DFT results

| formula | space group | method | result |
|---|---|---|---|
| barium niobium oxide (BaNb4O11) | P6_322 | DFT-r2SCAN | electron Frohlich coupling 4.64; electron polaron binding 392 meV; hole Frohlich coupling 4.70; hole polaron binding 400 meV |
| Be2Ge2As3P | C2 | DFT-r2SCAN | electron Frohlich coupling 0.098; electron polaron binding 3.9 meV; electron polaron mass 0.37 m_e; hole polaron mass 0.33 m_e |
| As2S3O12 | P2_1/c | r2SCAN+rVV10 and r2SCAN | electron Frohlich coupling 6.59; hole Frohlich coupling 8.34 |